Simulation summary

orthorhombic RhPt$_5$ in Cmmm | PBEsol | volume 14.8 Å³/atom
tetragonal ordered Cd$_{0.5}$Zn$_{0.5}$Ga$_3$ in P4/mmm | HSE06 | volume 18.6 Å³/atom
tetragonal MgZn$_2$WAs$_4$ in I$\bar{4}$2m | HSE06 | computed band gap 0.00 eV
tetragonal Ga$_6$P$_3$As$_2$Sb in P$\bar{4}$m2 | GFN1-xTB (tight binding) | lowest optical phonon at the zone centre (negative if imaginary) 35.26 cm⁻¹